DFT results

| Compound | Symmetry | Case | Theory | K0 [GPa] |
|---|---|---|---|---|
| Ta3Co3Ge2Si | P-6 | - | PET-OMat-S (machine-learned potential) | 204 |
| TaNbN2 | Fdd2 | - | PET-OMat-S (machine-learned potential) | 332 |
| GeZrO₃ | Pm3̄m, #221 | cell parameters taken from SnZrO₃ | RPBE | 122 |
| NbTi3C4 | R-3m | - | GFN1-xTB (tight binding) | 265 |